- gas-phase dissociation Si(NHtBu)⁻ → Si + NHtBu⁻: ωB97M-V//ωB97X-D3(BJ) (remark: not checked against measurements; a ground state's spin is unsure; the ion is at best metastable) reaction energy for dissociation at 0 K 3.46 eV
- gas-phase dissociation GaCl2(SMe)⁻ → GaCl2 + SMe⁻: ωB97M-V//ωB97X-D3(BJ) (remark: not checked against measurements) reaction energy for dissociation at 0 K 2.93 eV
- the gas-phase dissociation IrH2⁺ → IrH⁺ + H: ωB97M-V//ωB97X-D3(BJ) (remark: not checked against measurements) reaction energy for dissociation at 0 K 3.09 eV
- reaction Ru(CO)$_4$(OH$_2$)⁺(g) → Ru(CO)$_3$(OH$_2$)(g) + CO⁺(g): ωB97M-V//ωB97X-D3(BJ) (remark: not checked against measurements) reaction energy for dissociation at 0 K 8.50 eV